Calculated properties

compound	system	theory	remark	core-level Pd 3d5/2 binding energy (from the Fermi level, calibrated to one measured line) [eV]	core-level Pd 3d5/2 binding-energy shift (relative to the substrate's own line) [eV]
bare Pd(111)	surface Pd atom (bonded to 9 Pd, and to Mo of the adsorbate; level with the adsorbate-free surface's top heavy atom) beside the adsorbed product of the step MoO2Cl2 → MoO2Cl* + Cl*, coverage 0.95 per nm²	RPBE ΔSCF on r²SCAN+rVV10 geometries	its lab check passed, but had no case like this; the product may have lower forms	335.82	0.73